First-principles data

Compound  Symmetry  Method  Electrons per atom (filled shells, Tl 6s)  Band centre from the valence band top (filled shells, Tl 6s) [eV]  Electrons per atom (filled shells, Tl 6p)  Electrons per atom (filled shells, Pu 6d)  Electrons per atom (filled shells, Pu 5f)  Band centre from the valence band top (filled shells, Pu 5f) [eV]
monoclinic PuTl₂Br₂Cl₄  C2/m  r²SCAN+U  2.0  -2.96  0.6  2.3  4.9  -1.64